At the rVV10 level, CrF₆ in R-3 (pressure: 1 GPa) (remark: without LO-TO splitting) shows an ω_max(Γ) of 675 cm^-1.

At the DFT-PBEsol level, Y6Cd2AlIn3 in I4mm (remark: without LO-TO splitting) shows an ω_max(Γ) of 229 cm^-1.